L12 FePd₃; DFT-HSE06; magnetic moment: 1.16 μB per atom [measured: saturation moment per atom 1.06 μB (Cu3Au type, 300 K)]
SrAg₅ [F4̄3m]; DFT-HSE06; lowest zone-centre optic mode frequency (negative when imaginary): 48.10 cm⁻¹